According to r2SCAN+rVV10 on r2SCAN geometries, interstitial Sc in amorphous BN with sp²-hybridized bonding (most stable site in each amorphous cell, cell-averaged) (remark: not checked against measurements; the glass is a bond-switching model; charge or spin leaves the guest in some cells; the guest binds to a flaw of the glass in some cells; inside a band) has a trap level Et − Ev (3+/2+) of -0.63 eV.
According to r2SCAN+rVV10 on rev-vdW-DF2 geometries, an ordered monolayer of the phosphonic acid C18H39O3P (R-PO(OH)2 → RPO3H* + H*, R = octadecyl, H* on a surface anion) on bare GaN(10-10) surface (remark: not checked against measurements; a small difference, which magnifies errors; at one density or more, protons moved, so the layer isn't quite the equation's product) has a reaction energy per additional molecule as coverage goes from 2.43 to 3.04 nm⁻² (negative if favourable) of -7.3 eV and a reaction energy per additional molecule as coverage goes from 3.04 to 4.06 nm⁻² (negative if favourable) of -3.3 eV.